Simulation summary

crystal; system; theory; remark; result
SiF2 adsorbed on Ir(111), with a quarter layer of O in fcc hollows (2×2); coverage 0.98 per nm², intact; r²SCAN+rVV10; a bond of the surface opens; "min. d(Si–Ir), adsorbate Si to surface Ir 2.36 Å; min. d(Si–O), adsorbate Si to surface O 1.63 Å; maximum change in Si–F bond length upon adsorption -0.018 Å"
SiCl2(ads) on IrSi(011) (b < a < c setting) with outermost Si layer; -; rev-vdW-DF2; some starts fell apart, so it may be short-lived; "minimum bond length from adsorbed-species silicon to surface iridium 2.33 Å; longest Cl–Si bond in the adsorbed species 2.10 Å"